{"compound": "PtZnSi", "space_group": "F-43m, cubic", "method": "r2SCAN", "calculated band gap [eV]": 0.00}
{"compound": "SrCaBiTaO6", "space_group": "P21, monoclinic", "method": "HSE06", "calculated band gap [eV]": 4.70}
{"compound": "Ca3MgCdSb2Te2", "space_group": "R3m, rhombohedral", "method": "G0W0 with spin-orbit coupling", "calculated band gap [eV]": 1.82}
{"compound": "ordered Mg2.5Zn0.5N2", "space_group": "Pmmn, orthorhombic", "method": "HSE06", "calculated band gap [eV]": 2.06}
{"compound": "Li5Mo7N12", "space_group": "Pm, monoclinic", "method": "r2SCAN", "calculated band gap [eV]": 0.00}
{"compound": "Rb8HBr4F3", "space_group": "R-3m, rhombohedral", "method": "HSE06", "calculated band gap [eV]": 4.71}
{"compound": "Ca2P2Se6", "space_group": "R-3, rhombohedral", "method": "HSE06", "calculated band gap [eV]": 3.42}
{"compound": "AgSc3S4Cl2", "space_group": "P1, triclinic", "method": "HSE06", "calculated band gap [eV]": 2.59}
{"compound": "La3YS6", "space_group": "P21/m, monoclinic", "method": "HSE06", "calculated band gap [eV]": 1.61}
{"compound": "HoBeSi", "space_group": "P4/nmm", "method": "r2SCAN", "remark": "4f levels left out", "calculated band gap [eV]": 0.00}
{"compound": "CuAl2-type iron distannide", "method": "r2SCAN", "calculated band gap [eV]": 0.00}
{"compound": "Cu3TaTeS3", "space_group": "R3m, rhombohedral", "method": "HSE06", "calculated band gap [eV]": 2.51}